Relaxed structures from a DFT study of W on Si's site at the Lomer edge dislocation in Si (Fd-3m)

They can include metastable forms and reference structures, such as a clean host or a free molecule. Learned potentials proposed many of the starting structures, and made any amorphous part.

The defect in the dipole's cell (Si559W, charge +1, net moment 2.6 μB), relaxed in r2SCAN:
560
Lattice="19.118 -19.3038 -1.9265 19.1181 19.3038 1.9234 0 0 15.3992" pbc="T T T"
Si 19.202 -17.248 -0.001
Si 21.217 -15.865 -0.002
Si 17.396 -15.837 0
Si 15.894 -11.681 -0.002
Si 19.629 -11.738 -0.002
Si 23.467 -11.734 -0.002
Si 12.126 -11.557 -0.002
Si 25.446 -10.372 -0.001
Si 10.195 -10.291 -0.001
Si 14.051 -10.293 -0.001
Si 17.783 -10.318 -0.002
Si 21.551 -10.344 -0.002
Si 8.27 -6.472 0
Si 12.111 -6.472 -0.001
Si 15.821 -6.308 -0.002
Si 19.526 -6.192 -0.002
Si 23.392 -6.166 -0.002
Si 27.329 -6.057 0
Si 31.298 -6.059 0.002
Si 10.191 -5.236 0
Si 6.489 -5.021 0
Si 13.895 -5.02 -0.001
Si 17.575 -4.812 -0.001
Si 21.391 -4.804 -0.002
Si 25.281 -4.736 -0.004
Si 33.344 -4.738 -0.005
Si 29.313 -4.626 0.003
Si 9 -1.243 -0.001
Si 11.38 -1.243 0
Si 5.412 -0.764 0
Si 14.969 -0.763 -0.001
Si 1.545 -0.708 0
Si 18.84 -0.707 -0.001
Si 22.713 -0.664 -0.001
Si 35.914 -0.664 -0.003
Si 26.627 -0.526 0
Si 32.001 -0.527 -0.001
Si 18.849 -18.592 1.923
Si 17.583 -14.483 1.924
Si 21.396 -14.495 1.923
Si 19.533 -13.104 1.923
Si 23.395 -13.135 1.923
Si 15.827 -12.993 1.923
Si 10.192 -9.012 1.924
Si 14.048 -9.009 1.923
Si 17.782 -8.982 1.923
Si 21.549 -8.954 1.923
Si 25.443 -8.94 1.925
Si 29.312 -8.929 1.923
Si 8.261 -7.746 1.925
Si 12.126 -7.745 1.924
Si 15.893 -7.62 1.924
Si 19.626 -7.56 1.923
Si 23.467 -7.568 1.923
Si 27.368 -7.493 1.929
Si 10.19 -3.991 1.925
Si 6.582 -3.721 1.925
Si 13.799 -3.72 1.924
Si 17.381 -3.456 1.923
Si 21.211 -3.433 1.922
Si 25.162 -3.34 1.921
Si 33.465 -3.342 1.921
Si 29.314 -3.088 1.903
Si 8.503 -2.475 1.924
Si 11.878 -2.475 1.925
Si 4.986 -2.096 1.925
Si 15.397 -2.094 1.924
Si 19.196 -2.049 1.924
Si 23.055 -2.018 1.922
Si 35.571 -2.019 1.921
Si 27.05 -1.884 1.915
Si 31.579 -1.884 1.914
Si 7.938 1.897 1.925
Si 12.444 1.896 1.925
Si 3.94 2.023 1.925
Si 16.445 2.022 1.925
Si 20.304 2.054 1.925
Si 24.097 2.106 1.93
Si 34.531 2.107 1.927
Si 27.628 2.476 1.919
Si 31.003 2.476 1.919
Si 10.191 3.112 1.925
Si 6.044 3.345 1.924
Si 14.341 3.343 1.925
Si 18.29 3.436 1.926
Si 22.115 3.465 1.928
Si 25.707 3.721 1.923
Si 32.924 3.722 1.921
Si 29.316 3.993 1.922
Si 8.256 7.482 1.925
Si 12.131 7.481 1.925
Si 16.038 7.567 1.926
Si 19.877 7.563 1.925
Si 23.611 7.621 1.924
Si 27.379 7.746 1.923
Si 10.194 8.924 1.925
Si 14.059 8.93 1.926
Si 17.954 8.956 1.925
Si 21.723 8.984 1.924
Si 25.457 9.01 1.924
Si 23.68 12.994 1.924
Si 16.115 13.136 1.925
Si 19.979 13.108 1.924
Si 18.116 14.497 1.924
Si 21.929 14.489 1.924
Si 19.2 -17.25 3.847
Si 21.215 -15.867 3.847
Si 17.391 -15.841 3.847
Si 15.894 -11.68 3.848
Si 19.629 -11.738 3.848
Si 23.467 -11.733 3.848
Si 12.126 -11.557 3.848
Si 10.195 -10.291 3.849
Si 14.051 -10.293 3.849
Si 17.783 -10.318 3.848
Si 21.551 -10.344 3.848
Si 8.27 -6.472 3.85
Si 12.111 -6.471 3.849
Si 15.822 -6.308 3.848
Si 19.528 -6.192 3.847
Si 23.396 -6.164 3.847
Si 27.35 -6.031 3.844
Si 31.276 -6.032 3.844
Si 10.191 -5.236 3.85
Si 6.488 -5.021 3.85
Si 13.896 -5.02 3.849
Si 17.577 -4.812 3.848
Si 21.394 -4.803 3.847
Si 25.288 -4.737 3.846
Si 33.338 -4.738 3.846
Si 29.313 -4.566 3.837
Si 9 -1.242 3.849
Si 5.41 -0.764 3.85
Si 14.97 -0.763 3.849
Si 1.541 -0.709 3.849
Si 18.843 -0.708 3.849
Si 22.721 -0.666 3.848
Si 35.905 -0.666 3.846
Si 26.663 -0.542 3.846
Si 31.966 -0.543 3.845
Si 7.543 0.547 3.849
Si 12.838 0.547 3.85
Si 3.603 0.67 3.849
Si 16.782 0.669 3.85
Si 20.659 0.71 3.849
Si 24.531 0.768 3.849
Si 34.1 0.769 3.847
Si 28.125 1.245 3.845
Si 30.506 1.245 3.846
Si 10.193 4.573 3.85
Si 6.169 4.742 3.849
Si 25.61 5.021 3.848
Si 33.018 5.023 3.846
Si 29.314 5.237 3.847
Si 8.231 6.036 3.85
Si 23.683 6.309 3.849
Si 27.395 6.473 3.848
Si 31.235 6.473 3.847
Si 17.956 10.347 3.85
Si 21.723 10.319 3.849
Si 25.454 10.294 3.848
Si 16.039 11.734 3.85
Si 19.879 11.741 3.849
Si 23.612 11.682 3.849
Si 22.118 15.845 3.849
Si 18.294 15.869 3.848
Si 20.309 17.253 3.848
Si 25.447 -10.371 3.851
Si 11.381 -1.243 3.85
Si 14.216 4.74 3.85
Si 18.11 4.806 3.851
Si 21.924 4.818 3.852
Si 12.154 6.035 3.85
Si 16.109 6.166 3.851
Si 19.974 6.196 3.851
Si 14.065 10.361 3.853
Si 12.14 11.808 3.857
Si 18.849 -18.592 5.772
Si 17.583 -14.483 5.77
Si 21.395 -14.496 5.771
Si 19.533 -13.105 5.772
Si 23.394 -13.136 5.772
Si 15.826 -12.993 5.772
Si 10.192 -9.012 5.774
Si 14.048 -9.009 5.773
Si 17.782 -8.982 5.772
Si 21.551 -8.952 5.772
Si 25.449 -8.93 5.772
Si 29.312 -8.924 5.772
Si 8.261 -7.746 5.775
Si 12.126 -7.745 5.774
Si 15.894 -7.62 5.773
Si 19.627 -7.559 5.772
Si 23.469 -7.566 5.772
Si 27.378 -7.478 5.772
Si 10.19 -3.991 5.774
Si 6.581 -3.721 5.775
Si 13.799 -3.72 5.774
Si 17.382 -3.456 5.772
Si 21.213 -3.433 5.772
Si 25.164 -3.34 5.772
Si 33.464 -3.341 5.772
Si 29.315 -3.104 5.771
Si 8.502 -2.476 5.774
Si 11.878 -2.475 5.775
Si 4.985 -2.096 5.774
Si 15.397 -2.094 5.774
Si 19.197 -2.05 5.774
Si 23.057 -2.018 5.773
Si 35.569 -2.019 5.771
Si 27.058 -1.891 5.772
Si 31.571 -1.891 5.771
Si 7.938 1.896 5.774
Si 12.445 1.896 5.774
Si 3.938 2.022 5.774
Si 16.446 2.021 5.774
Si 20.307 2.052 5.774
Si 24.105 2.099 5.774
Si 34.524 2.101 5.771
Si 27.627 2.476 5.772
Si 31.003 2.476 5.772
Si 10.191 3.111 5.774
Si 6.043 3.344 5.774
Si 14.341 3.342 5.775
Si 18.292 3.435 5.775
Si 22.12 3.46 5.775
Si 25.707 3.721 5.773
Si 32.924 3.722 5.771
Si 29.316 3.993 5.772
Si 8.257 7.484 5.774
Si 12.13 7.483 5.775
Si 16.038 7.567 5.776
Si 19.876 7.564 5.775
Si 23.612 7.621 5.774
Si 27.38 7.746 5.772
Si 10.193 8.927 5.775
Si 14.059 8.931 5.778
Si 17.954 8.957 5.775
Si 21.724 8.983 5.774
Si 25.457 9.01 5.773
Si 23.679 12.995 5.773
Si 16.111 13.137 5.774
Si 19.976 13.109 5.774
Si 18.112 14.498 5.773
Si 21.927 14.489 5.773
Si 19.202 -17.248 7.696
Si 21.217 -15.866 7.696
Si 17.395 -15.837 7.695
Si 15.894 -11.681 7.697
Si 19.629 -11.738 7.696
Si 23.467 -11.734 7.695
Si 12.126 -11.557 7.698
Si 25.446 -10.371 7.694
Si 10.195 -10.291 7.699
Si 14.051 -10.293 7.698
Si 17.783 -10.318 7.697
Si 21.551 -10.344 7.696
Si 8.27 -6.472 7.699
Si 12.111 -6.471 7.699
Si 15.822 -6.308 7.698
Si 19.528 -6.192 7.697
Si 23.396 -6.164 7.697
Si 27.351 -6.031 7.7
Si 31.276 -6.032 7.7
Si 10.191 -5.236 7.699
Si 6.488 -5.021 7.7
Si 13.896 -5.02 7.699
Si 17.577 -4.812 7.698
Si 21.394 -4.804 7.697
Si 25.288 -4.737 7.698
Si 33.338 -4.738 7.697
Si 29.314 -4.566 7.704
Si 9 -1.243 7.699
Si 11.381 -1.243 7.7
Si 5.41 -0.764 7.699
Si 14.97 -0.763 7.698
Si 1.541 -0.709 7.699
Si 18.843 -0.708 7.698
Si 22.721 -0.666 7.698
Si 35.905 -0.667 7.696
Si 26.664 -0.543 7.699
Si 31.966 -0.543 7.698
Si 7.543 0.547 7.699
Si 12.838 0.547 7.699
Si 3.603 0.669 7.699
Si 16.782 0.669 7.699
Si 20.659 0.71 7.699
Si 24.531 0.768 7.698
Si 34.1 0.769 7.695
Si 28.124 1.245 7.698
Si 30.506 1.244 7.698
Si 10.193 4.572 7.699
Si 6.169 4.742 7.698
Si 14.216 4.74 7.699
Si 18.11 4.804 7.7
Si 21.924 4.818 7.697
Si 25.61 5.021 7.698
Si 33.017 5.023 7.696
Si 29.314 5.237 7.697
Si 8.231 6.036 7.699
Si 12.154 6.035 7.699
Si 16.111 6.164 7.7
Si 19.974 6.196 7.698
Si 23.683 6.309 7.699
Si 27.394 6.473 7.698
Si 31.235 6.473 7.697
Si 17.955 10.348 7.699
Si 21.722 10.32 7.699
Si 25.454 10.294 7.698
Si 14.057 10.372 7.699
Si 16.037 11.735 7.699
Si 19.878 11.742 7.699
Si 23.611 11.682 7.698
Si 12.129 11.825 7.698
Si 22.117 15.845 7.698
Si 18.292 15.869 7.698
Si 20.308 17.252 7.697
Si 18.855 -18.59 9.622
Si 17.583 -14.483 9.621
Si 21.396 -14.496 9.621
Si 19.533 -13.105 9.621
Si 23.395 -13.135 9.621
Si 15.827 -12.993 9.622
Si 10.192 -9.012 9.624
Si 14.048 -9.009 9.623
Si 17.781 -8.982 9.622
Si 21.549 -8.954 9.621
Si 25.442 -8.94 9.619
Si 29.312 -8.929 9.622
Si 8.261 -7.746 9.624
Si 12.126 -7.746 9.624
Si 15.893 -7.62 9.623
Si 19.626 -7.56 9.622
Si 23.467 -7.568 9.621
Si 27.368 -7.494 9.614
Si 10.19 -3.992 9.624
Si 6.582 -3.721 9.624
Si 13.799 -3.72 9.623
Si 17.381 -3.456 9.622
Si 21.211 -3.433 9.622
Si 25.162 -3.34 9.622
Si 33.466 -3.342 9.622
Si 29.316 -3.089 9.639
Si 8.503 -2.476 9.624
Si 11.878 -2.475 9.625
Si 4.986 -2.096 9.624
Si 15.397 -2.094 9.623
Si 19.195 -2.05 9.623
Si 23.055 -2.018 9.623
Si 35.571 -2.019 9.621
Si 27.05 -1.885 9.629
Si 31.579 -1.885 9.629
Si 7.938 1.897 9.623
Si 12.444 1.896 9.624
Si 3.94 2.022 9.623
Si 16.445 2.021 9.624
Si 20.305 2.053 9.623
Si 24.097 2.105 9.617
Si 34.531 2.107 9.615
Si 27.628 2.475 9.625
Si 31.002 2.476 9.625
Si 10.191 3.111 9.624
Si 6.044 3.344 9.623
Si 14.341 3.342 9.624
Si 18.29 3.435 9.625
Si 22.115 3.464 9.621
Si 25.707 3.721 9.623
Si 32.924 3.721 9.621
Si 29.315 3.993 9.622
Si 8.257 7.484 9.623
Si 12.13 7.483 9.623
Si 16.038 7.568 9.622
Si 19.877 7.563 9.624
Si 23.611 7.621 9.623
Si 27.379 7.746 9.622
Si 10.194 8.927 9.623
Si 14.059 8.931 9.62
Si 17.954 8.956 9.623
Si 21.723 8.983 9.624
Si 25.457 9.01 9.623
Si 23.679 12.995 9.623
Si 16.111 13.137 9.624
Si 19.976 13.109 9.623
Si 18.112 14.498 9.623
Si 21.927 14.489 9.623
Si 19.203 -17.248 11.547
Si 21.217 -15.865 11.547
Si 17.396 -15.837 11.547
Si 15.894 -11.681 11.547
Si 19.629 -11.738 11.547
Si 23.467 -11.734 11.546
Si 12.126 -11.557 11.548
Si 25.446 -10.372 11.545
Si 10.195 -10.292 11.549
Si 14.051 -10.293 11.548
Si 17.783 -10.318 11.547
Si 21.551 -10.344 11.547
Si 8.27 -6.472 11.549
Si 12.111 -6.472 11.549
Si 15.821 -6.308 11.547
Si 19.525 -6.193 11.546
Si 23.392 -6.166 11.546
Si 27.329 -6.057 11.544
Si 31.298 -6.059 11.544
Si 10.191 -5.236 11.549
Si 6.489 -5.021 11.549
Si 13.895 -5.02 11.549
Si 17.575 -4.812 11.547
Si 21.39 -4.804 11.547
Si 25.281 -4.737 11.548
Si 33.344 -4.738 11.548
Si 29.314 -4.625 11.541
Si 9 -1.243 11.549
Si 11.381 -1.243 11.55
Si 5.412 -0.764 11.549
Si 14.969 -0.763 11.548
Si 1.545 -0.708 11.548
Si 18.84 -0.707 11.547
Si 22.713 -0.664 11.547
Si 35.913 -0.664 11.544
Si 26.628 -0.527 11.545
Si 32 -0.527 11.544
Si 7.544 0.547 11.549
Si 12.837 0.547 11.549
Si 3.605 0.67 11.549
Si 16.78 0.669 11.549
Si 20.655 0.711 11.549
Si 24.514 0.781 11.541
Si 34.116 0.782 11.539
Si 28.122 1.238 11.548
Si 30.509 1.238 11.548
Si 10.192 4.573 11.548
Si 6.169 4.742 11.548
Si 14.216 4.74 11.549
Si 18.109 4.806 11.549
Si 21.924 4.817 11.548
Si 25.609 5.021 11.548
Si 33.018 5.022 11.546
Si 29.314 5.238 11.547
Si 8.231 6.036 11.548
Si 12.154 6.035 11.548
Si 16.109 6.166 11.548
Si 19.974 6.196 11.549
Si 23.683 6.309 11.549
Si 27.394 6.472 11.547
Si 31.236 6.473 11.546
Si 17.956 10.347 11.548
Si 21.723 10.319 11.548
Si 25.454 10.294 11.548
Si 14.064 10.362 11.545
Si 16.039 11.733 11.548
Si 19.879 11.741 11.548
Si 23.612 11.682 11.548
Si 12.139 11.809 11.541
Si 22.118 15.845 11.548
Si 18.294 15.869 11.548
Si 20.309 17.253 11.547
Si 18.855 -18.59 13.473
Si 17.583 -14.483 13.472
Si 21.396 -14.495 13.472
Si 19.533 -13.105 13.472
Si 23.395 -13.135 13.472
Si 15.827 -12.993 13.472
Si 10.192 -9.012 13.473
Si 14.048 -9.009 13.473
Si 17.782 -8.982 13.472
Si 21.55 -8.953 13.472
Si 25.444 -8.94 13.472
Si 29.313 -8.933 13.472
Si 8.261 -7.746 13.474
Si 12.126 -7.746 13.474
Si 15.893 -7.62 13.473
Si 19.626 -7.559 13.472
Si 23.468 -7.567 13.472
Si 27.371 -7.496 13.472
Si 10.19 -3.992 13.474
Si 6.583 -3.721 13.474
Si 13.797 -3.72 13.473
Si 17.377 -3.457 13.472
Si 21.199 -3.436 13.472
Si 25.13 -3.338 13.472
Si 33.497 -3.338 13.471
W 29.315 -3.069 13.472
Si 8.503 -2.475 13.474
Si 11.878 -2.475 13.475
Si 4.988 -2.096 13.474
Si 15.394 -2.094 13.474
Si 19.189 -2.049 13.474
Si 23.036 -2.018 13.473
Si 35.591 -2.018 13.471
Si 27.009 -1.871 13.473
Si 31.618 -1.871 13.471
Si 7.939 1.897 13.474
Si 12.444 1.896 13.474
Si 3.94 2.023 13.473
Si 16.445 2.022 13.474
Si 20.304 2.054 13.473
Si 24.097 2.104 13.473
Si 34.531 2.107 13.47
Si 27.629 2.475 13.472
Si 31.001 2.476 13.472
Si 10.191 3.112 13.474
Si 6.044 3.345 13.473
Si 14.34 3.343 13.474
Si 18.289 3.436 13.474
Si 22.116 3.464 13.474
Si 25.707 3.72 13.473
Si 32.924 3.721 13.471
Si 29.315 3.993 13.472
Si 8.256 7.482 13.473
Si 12.131 7.481 13.473
Si 16.038 7.567 13.473
Si 19.877 7.563 13.474
Si 23.611 7.621 13.473
Si 27.379 7.746 13.472
Si 10.193 8.924 13.473
Si 14.059 8.93 13.472
Si 17.954 8.956 13.474
Si 21.723 8.984 13.474
Si 25.457 9.01 13.473
Si 23.68 12.994 13.473
Si 16.115 13.136 13.473
Si 19.978 13.108 13.473
Si 18.116 14.498 13.473
Si 21.929 14.489 13.473
Si 7.544 0.548 15.399
Si 12.837 0.547 15.399
Si 3.606 0.67 15.399
Si 16.78 0.67 15.399
Si 20.654 0.712 15.399
Si 24.514 0.781 15.405
Si 34.117 0.782 15.402
Si 28.122 1.238 15.395
Si 30.509 1.238 15.395
Si 10.193 4.573 15.399
Si 6.169 4.742 15.398
Si 14.216 4.74 15.399
Si 18.109 4.806 15.399
Si 21.924 4.817 15.4
Si 25.609 5.021 15.397
Si 33.018 5.022 15.395
Si 29.314 5.238 15.396
Si 8.231 6.036 15.398
Si 12.154 6.035 15.399
Si 16.109 6.166 15.399
Si 19.974 6.196 15.4
Si 23.683 6.309 15.399
Si 27.394 6.473 15.397
Si 31.236 6.473 15.396
Si 17.956 10.347 15.399
Si 21.723 10.319 15.399
Si 25.454 10.294 15.398
Si 14.063 10.362 15.399
Si 16.038 11.734 15.398
Si 19.879 11.741 15.398
Si 23.612 11.682 15.398
Si 12.136 11.807 15.399
Si 22.123 15.844 15.398
Si 18.306 15.866 15.398
Si 20.316 17.253 15.397
